Simulation summary

Within r2SCAN+rVV10, initially bare Cu(111), after adsorbing 4.6 I per nm² (0.66 nm² cell) (remark: from a provisional projection) is found to have a back-bond strength as mean ICOHP before modification, Cu–Cu bonds that stay intact at surface Cu bonding to 1 added I of -0.86 eV and an ICOHP_avg,after of retained Cu–Cu back bonds for surface Cu coordinated by 1 added I of -0.83 eV.